Simulation summary

With PBEsol, we obtain for a neutral native F interstitial in CaZn₃F₈ in Cm (periodic cell with 36 atoms) (remark: doubtful: the moment doesn't fit the electron count, so bands are partly filled on this k-mesh) a net spin moment of the cell of 0.660 μB and a largest spin moment on one atom of 0.047 μB.

With PBEsol, we obtain for neutral H at an interstitial site in Ge₇SSe₅Te in Cm (42-atom cell, μ_i = μ_i(pure element)) a defect formation energy of 1.1 eV.

Calculations on the (11-20) facet of Cs₂Rb₂HgBi₂ in R-3m (12.7-Å-thick slab) with PBEsol yield a surface energy of 0.2 J/m².

Calculations on Zn substituting for In (site 1 of 3) in Au4In7Bi in P-43m (1 in 14) with vdW-DF2 (remark: doubtful: it includes the strain energy of another functional's geometry) yield a substitution energy of 0.1 eV.

With HSE06, we obtain for LaYCu₄O₈ in I-4 a largest spin moment on one atom of 0.461 μB.

Calculations on CaNi₄Sb₂ in I4/mcm with PBEsol yield a calculated band gap of 0.0 eV.

With rev-vdW-DF2, we obtain for the (110) facet of TiW₂ in I4/mmm (11.1-Å-thick slab) a work function of 5.0 eV.

Calculations on a neutral Li vacancy in LiGaO₂ in I-42d (32-atom cell, μ_i = μ_i(pure element)) with r2SCAN yield a defect formation energy of 5.6 eV.

Calculations on Ba₂LaCo₂TaO₈ in P4/mmm with PBEsol yield a density of states within about 0.4 eV of the Fermi level of 0.431 states/eV per atom, a spin polarisation near the Fermi level of -74.72 % and a largest spin moment on one atom of 2.040 μB.

Calculations on the (010) facet of NdSBr in P2₁/c (7.0-Å-thick slab) with PBEsol yield an ionization potential of 3.7 eV.

Calculations on a neutral P-on-As antisite in ordered GaP₀.₂₅As₀.₅Sb₀.₂₅ in P-42m (32-atom cell, μ_i = μ_i(pure element)) with r2SCAN+D3(BJ)-ATM (remark: doubtful: it includes the strain energy of another functional's geometry) yield a defect formation energy of 0.0 eV.

Calculations on the (001) facet of Sc₄In₂O in I4/mmm (15.1-Å-thick slab) with WC yield a work function of 3.6 eV.

Calculations on Bi substituting for Sb (site 2 of 3) in ScSb3Se3Te3 in Cm (1 in 9) with r2SCAN+rVV10 yield a calculated widest gap near the Fermi level of 0.516 eV and a calculated gap between filled and empty levels of 0.516 eV.

With HSE06, we obtain for Cr at the Zr position in B1 ZrN (3.7% Cr substitution) a density of states within about 0.4 eV of the Fermi level of 0.261 states/eV per atom, a spin polarisation near the Fermi level of 0.85 %, a net spin moment of the cell of 2.567 μB and a largest spin moment on one atom of 2.613 μB.

Calculations on the (110) surface of TiPt in P4/mmm (13.8 Å film) with PBEsol yield a density of states within about 0.2 eV of the Fermi level of 1.212 states/eV per atom.

Calculations on Cd substituting for Cu (4-fold site) in Cu4O3 in I41/amd (1 in 16) with PBEsol yield a density of states within about 0.4 eV of the Fermi level of 0.344 states/eV per atom, a spin polarisation near the Fermi level of -4.05 %, a net spin moment of the cell of 2.302 μB and a largest spin moment on one atom of 0.404 μB.

With HSE06, we obtain for the (100) facet of Cs₂MgI₄ in I4/mmm (14.5-Å-thick slab) a surface energy of 0.1 J/m².

Calculations on alpha-WO₃ in P4/nmm with r2SCAN yield an elastic constant C44 of 62.13 GPa, a Poisson's ratio (Hill average) of 0.262, a longitudinal speed of sound in a polycrystal of 6.721 km/s, a transverse speed of sound in a polycrystal of 3.815 km/s and an elastic Debye temperature of 523.9 K. Measurements on WO3 (phase not stated) find a Debye temperature of 380 K (1 to 55 K, calorimetric, heat capacity).

With r2SCAN-L, we obtain for a neutral Cl-on-Se antisite in C3Se2Cl4 in P21/m (36-atom cell) a net spin moment of the cell of 1 μB and a largest spin moment on one atom of 0.247 μB.

Calculations on Rb₂NbCl₄Br₂ in I4/mmm with vdW-DF-cx yield an elastic constant C33 of 29.63 GPa, an elastic constant C44 of 13.86 GPa, a Poisson's ratio (Hill average) of 0.264, a longitudinal speed of sound in a polycrystal of 2.998 km/s, a transverse speed of sound in a polycrystal of 1.698 km/s and an elastic Debye temperature of 185.0 K.

With PET-OMat-S (machine-learned potential), we obtain for the (110) facet of MnRu₅Ga₄ in P4/mmm (8.4-Å-thick slab) a surface energy of 1.7 J/m².

With HSE06, we obtain for the (110) facet of Rh₄Co in I4/m (8.3-Å-thick slab) a calculated band gap of 0.0 eV.

With HSE06, we obtain for Pt at the Ge position in quartz-type GeO₂ (substituted fraction x = 1/9) a substitution energy of 7.0 eV.

With r2SCAN+SOC, we obtain for the (10-10) facet of YIrBi in P-62m (6.6-Å-thick slab) (remark: doubtful: it includes the strain energy of another functional's geometry) a surface energy of 1.1 J/m².